[optB88-vdW//r2SCAN+rVV10] clean TiN(100) surface, reaction MoO2Cl2 → MoO2Cl2* (between the inhibitors) at a full inhibitor layer of butanoic acid (bound by nPrCOOH → C4H7O2* + ½ H2; 5.6 per nm²), less one molecule per cell,, in-plane cell area 1.78 nm² (remark: not checked against measurements): reaction energy with the products still adsorbed, referenced to the separated reactants = -1.96 eV
[optB88-vdW//r2SCAN+rVV10] pristine Ru(0001), reaction C8H17S* + H2 → OctSH + H* at a full inhibitor layer of 1-octanethiol (bound by OctSH → C8H17S* + ½ H2; 5.7 per nm²), in-plane cell area 1.57 nm² (remark: r2SCAN+rVV10 missed its lab check on layers' densities and losses): reaction energy with the products still adsorbed, referenced to the separated reactants = 0.72 eV, overall reaction energy, separated reactants to separated products = 3.17 eV, energy of desorption of the volatile product = 2.45 eV
[r2SCAN+rVV10] Si(110), with one H on each top Si atom, reaction Si-H* + RuO4 → Si-(RuO4·H)*, 1.25 nm² cell (remark: not checked against measurements): reaction energy with the products still adsorbed, referenced to the separated reactants = -2.90 eV
[optB88-vdW//r2SCAN+rVV10] pristine Cu(111), reaction Ru(tmm)(CO)3 → Ru(tmm)(CO)2* + CO* (Ru(tmm)(CO)3 = tricarbonyl(trimethylenemethane)ruthenium) at a full inhibitor layer of 1,2,4-triazole (bound by triazole → C2H2N3* + ½ H2; 5.4 per nm²), in-plane cell area 1.48 nm² (remark: not checked against measurements; the inhibitors move aside, over an unknown barrier): reaction energy with the products still adsorbed, referenced to the separated reactants = -0.22 eV
[optB88-vdW//r2SCAN+rVV10] a-Si₃N₄ with 4.3 F/nm² and 4.3 NH/nm², reaction Ru(dmbd)(CO)3 → RuC9H10O3* (in which the surface's Si-N bond parts; Ru(dmbd)(CO)3 = tricarbonyl(2,3-dimethylbutadiene)ruthenium), in-plane cell area 1.16 nm² (remark: not checked against measurements; its edge-sharing tetrahedra may be unusually reactive; one patch of a glass that a learned potential made; the slab has a lower form): reaction energy with the products still adsorbed, referenced to the separated reactants = -0.51 eV
[optB88-vdW//r2SCAN+rVV10] bare C54 TiSi₂(001) surface, reaction [C2H5O]* + MoCl5 → Cl* + [C2H5O]MoCl4 at a full inhibitor layer of ethanol (bound by EtOH → C2H5O* + H*; 5.1 per nm²), in-plane cell area 1.57 nm² (remark: not checked against measurements; the slab has a lower form): reaction energy with the products still adsorbed, referenced to the separated reactants = -1.56 eV
[r2SCAN+rVV10] HfO₂ (amorphous, bare surface), reaction Hf(OtBu)4 → Hf(OtBu)3* + OtBu* (Hf(OtBu)4 = tetrakis(tert-butoxo)hafnium), in-plane cell area 1.19 nm² (remark: not checked against measurements; one patch of a glass that a learned potential made): reaction energy with the products still adsorbed, referenced to the separated reactants = -3.72 eV
[HSE06-D3(BJ)//r2SCAN+rVV10] NH₂-terminated α-cristobalite SiO₂(101) (4.9 NH₂/nm²), reaction N-H* + MoOCl4 → N-MoOCl3* + HCl, in-plane cell area 1.63 nm² (remark: not checked against measurements; the adsorbed by-product has given its proton to another atom; the slab has a lower form; the surface is metastable, as it has a lower form): reaction energy with the products still adsorbed, referenced to the separated reactants = -1.58 eV, energy of desorption of the volatile product = 1.03 eV
[r2SCAN+rVV10] adsorbate-free (010) face of NiSi (Miller indices referred to the Pnma cell with b shortest), reaction MoO2Cl2 → MoOCl2* + O*, in-plane cell area 1.13 nm² (remark: not checked against measurements; other bonds change too; the slab has a lower form): reaction energy with the products still adsorbed, referenced to the separated reactants = -2.79 eV
[HSE06-D3(BJ)//r2SCAN+rVV10] native cobalt oxide, modelled as wurtzite CoO(0001) with 5.7 bridging OH/nm², reaction RuCpEt(CO)2 → Ru(C5H5)Et(CO)* + CO (RuCpEt(CO)2 = dicarbonyl(cyclopentadienyl)(ethyl)ruthenium), in-plane cell area 1.40 nm² (remark: not checked against measurements; other bonds change too): overall reaction energy, separated reactants to separated products = 0.89 eV, energy of desorption of the volatile product = 0.09 eV
[r2SCAN+rVV10] pristine Co(0001), reaction Si(nPr)(OMe)3 → C6H15O3Si* + H* (by C-H scission; Si(nPr)(OMe)3 = trimethoxy(propyl)silane), in-plane cell area 1.47 nm² (remark: not checked against measurements): reaction energy with the products still adsorbed and the surface annealed, referenced to the separated reactants = -1.45 eV
[ωB97M-V//r2SCAN+rVV10] a-Al₂O₃ surface covered with fluorine at 7.2 atoms/nm², reaction Ru(EtCp)2 → Ru(EtCp)* + EtCp* (Ru(EtCp)2 = bis(ethylcyclopentadienyl)ruthenium), in-plane cell area 1.11 nm² (remark: not checked against measurements; one patch of a glass that a learned potential made; the slab has a lower form): reaction energy with the products still adsorbed, referenced to the separated reactants = 1.73 eV